DFT results

1. Zr2Ge(100) slab (I4/mmm), thickness t = 5.8 Å: PBEsol surface energy γ 1.99 J/m²
2. Ca2MgAu4Ga3 (P-4m2), Vac_Au^0 (site 3 of 3), 30-atom supercell: HSE03 density of electronic states g(E) within roughly 0.4 eV on either side of the Fermi level 0.391 states/eV per atom
3. In3Ga2P3Sb2(010) slab (Cm), thickness t = 8.4 Å: HISS calculated band gap 1.85 eV
4. In3GaPSb3 (R3m): MACE-MPA-0 (machine-learned potential) frequency of the lowest Γ-point optical mode (negative values denote imaginary frequencies) 29.53 1/cm
5. KTlCl2 (R-3m), Cl_i^0, 28-atom supercell: r2SCAN maximum host-atom displacement 0.775 Å
6. CaBi2O4 (R-3m), sheet, 1 layer: rev-vdW-DF2 (remark: doubtful) harmonic average of the effective mass of holes over crystal directions 1.557 m_e
7. zinc-blende MgSe (F-43m), Rh_Mg, 3.7% Rh doping: LDA (remark: doubtful) calculated max. energy gap near EF 0.690 eV [measured: undoped MgSe (zinc blende, F-43m): band gap 4.05 eV (300 K)]
8. Ga3Al2NP4 (Cm): PBEsol+D3(BJ) harmonic average of the effective mass of holes over crystal directions 0.251 m_e
9. CaNi2Ga2(100) slab (I4/mmm), thickness t = 8.1 Å: r2SCAN average nearest-neighbour interatomic distance 2.481 Å, separation of the film's two opposite outermost atomic planes 6.205 Å, minimum nearest-neighbour distance 2.293 Å
10. Cs2SnHgBr6 (Fm-3m), Sn_i^0, 40-atom supercell: HSE06 (remark: doubtful: a hybrid seldom loses a moment, so this one has probably kept a false state from its start) net spin magnetic moment per cell 0.000 μ_B, largest atomic spin magnetic moment 0.446 μ_B
11. ScPtSn, thin film exposing the (10-10) face, thickness ≈ 8 Å: TM electron work function 4.70 eV
12. Zr2N(001) slab (I41/amd), thickness t = 7.1 Å: PBEsol calculated band gap 0.00 eV
13. In2Ga3As3Sb2 (I-4m2), Ga_In^0, relative to the pure elements, supercell of 30 atoms: HSE06 (remark: doubtful: it includes the strain energy of another functional's geometry) defect formation energy -0.11 eV
14. LaY4Ag(110) slab (P4/mmm), thickness t = 10.1 Å: r²SCAN+SOC electron work function 2.86 eV
15. GaAlSSe2 (Cc): PBEsol volume 23.6 Å3/atom
16. TaRu(100) slab (Cmmm), thickness t = 12.2 Å: HSEsol (remark: doubtful: it includes the strain energy of another functional's geometry) surface energy γ 3.51 J/m²